Relaxed structures from a DFT study of these cases:
- perovskite KTaO3 with 1 Na for K in 8 formula units; stress-free
- perovskite NaTaO3; stress-free

They can include metastable forms, forms that only their symmetry keeps from distorting, and reference structures, such as a clean host or a free molecule. Many lattices were held, and may come from another functional. Learned potentials proposed many of the starting structures, and made any amorphous part.

A crystal, started in the perovskite structure (K7NaTa8O24), relaxed in PBEsol with the lattice free:
{"group": "Pm-3m", "cell": {"a": 7.964}, "sites": [["K", "1a", 0, 0, 0], ["K", "3c", 0, 0.5, 0.5], ["K", "3d", 0, 0, 0.5], ["Na", "1b", 0.5, 0.5, 0.5], ["O", "12i", 0, 0.2506, 0.2506], ["O", "12j", 0.2515, 0.2515, 0.5], ["Ta", "8g", 0.2505, 0.2505, 0.2505]]}

A crystal, started in the perovskite structure (K7NaTa8O24), relaxed in r2SCAN+rVV10 with the lattice free:
{"group": "Pm-3m", "cell": {"a": 7.953}, "sites": [["K", "1a", 0, 0, 0], ["K", "3c", 0, 0.5, 0.5], ["K", "3d", 0, 0, 0.5], ["Na", "1b", 0.5, 0.5, 0.5], ["O", "12i", 0, 0.2506, 0.2506], ["O", "12j", 0.2517, 0.2517, 0.5], ["Ta", "8g", 0.2506, 0.2506, 0.2506]]}

A crystal, started in the perovskite structure (K7NaTa8O24), relaxed in LDA with the lattice free:
{"group": "Pm-3m", "cell": {"a": 7.906}, "sites": [["K", "1a", 0, 0, 0], ["K", "3c", 0, 0.5, 0.5], ["K", "3d", 0, 0, 0.5], ["Na", "1b", 0.5, 0.5, 0.5], ["O", "12i", 0, 0.2505, 0.2505], ["O", "12j", 0.2514, 0.2514, 0.5], ["Ta", "8g", 0.2504, 0.2504, 0.2504]]}
